Simulation summary

PBEsol ΔSCF on r²SCAN+rVV10 geometries gives a surface O atom (bonded to 3 Hf, and to Hf of the adsorbate; 1.3 Å below the adsorbate-free surface's top heavy atom) beside the adsorbed product of the step O-Hf(OtBu)3* + H2O → O-Hf(OH)(OtBu)2* + tBuOH (earlier: Hf(OtBu)4 binds at O-H and loses OtBu as tBuOH) on hydroxylated monoclinic HfO2(-111), with 2.3 terminal OH and 2.3 bridging OH per nm² (coverage 0.76 per nm²) (remark: its lab check passed, but had no case like this; the product may have lower forms) a core-level O 1s binding energy (from the vacuum level of the adsorbate-free surface, calibrated to one measured line) of 535.45 eV and a core-level O 1s binding-energy shift (relative to the substrate's own line) of 0.11 eV.